When CeIr5 (P6/mmm) is calculated with MACE-MPA-0 (machine-learned potential), the formation energy is -0.35 eV/atom.
We ran PBE+D3(BJ) on CuPt-ordered GaP0.5As0.5 (R3m) and found that its formation energy is -0.35 eV/atom.
When La2ScAlO6 (P4/mmm) is calculated with DFT (LDA), the formation energy is -3.71 eV/atom.
We ran rev-vdW-DF2 on TiNb2MoCo8 (P-4m2) (remark: doubtful: it includes the strain energy of another functional's geometry) and found that its formation energy is -0.18 eV/atom.
When Nb6AsP5 (Cm) is calculated with PET-MAD-S 1.6 (machine-learned potential), the formation energy is -1.05 eV/atom.
We ran DFT-PBEsol on HfGe4SiN8 (C2/m) (remark: doubtful: it includes the strain energy of another functional's geometry) and found that its formation energy is -0.41 eV/atom.
We ran DFT-r2SCAN on half-Heusler ZrCoSb and found that its formation energy is -0.79 eV/atom.
We ran DFT-PBE on Mn3SeO6 (R-3) and found that its formation energy is -1.19 eV/atom.
We ran r2SCAN+rVV10 on Re2Mo2SeTe7 (Pm) and found that its formation energy is -0.16 eV/atom.
When Hf2ZrTiO8 (Pmm2) is calculated with MACE-MPA-0 (machine-learned potential), the formation energy is -3.47 eV/atom.
We ran DFT-PBE on Ga7N4P3 (R3m) (remark: doubtful: it includes the strain energy of another functional's geometry) and found that its formation energy is -0.26 eV/atom.
When RuPd2Ni3Si3 (Amm2) is calculated with DFT-PBEsol, the formation energy is -0.62 eV/atom.
We ran DFT (LDA) on Au2Cu2InSb (I4mm) (remark: doubtful: it includes the strain energy of another functional's geometry) and found that its formation energy is -0.09 eV/atom.
When TiMoCN (R3m) is calculated with DFT-PBE, the formation energy is -0.75 eV/atom.
We ran DFT-PBE on AlNbO4 (I41/a) and found that its formation energy is -2.77 eV/atom.
When TiBiFe2O6 (R3) is calculated with DFT-PBE, the formation energy is -1.65 eV/atom.
We ran SevenNet-l3i5 (machine-learned potential) on MgGeO2 (P4/nmm) (remark: doubtful: it includes the strain energy of another functional's geometry) and found that its formation energy is -1.59 eV/atom.
When Y2GaAlN4 (Imma) (Imma order with 62% unlike pairs) is calculated with MACE-MPA-0+D3(BJ) (machine-learned potential), the formation energy is -1.12 eV/atom.
We ran DFT-PBEsol on Sr2HfTiO6 (I4/m) and found that its formation energy is -3.39 eV/atom.
When CuMnSb (I-4m2) is calculated with PET-OMat-S (machine-learned potential), the formation energy is 0.09 eV/atom.
We ran DFT-PBEsol on TiNiSi2 (P4/mmm) and found that its formation energy is -0.60 eV/atom.
We ran DFT-PBE on Mn3Pt20P6 (Fm-3m) and found that its formation energy is -0.26 eV/atom.
We ran AM05 on LaAlGe (I41md) and found that its formation energy is -0.72 eV/atom.
When CuInSn2P4 (I-4) is calculated with PET-OMAD-S (machine-learned potential), the formation energy is -0.11 eV/atom.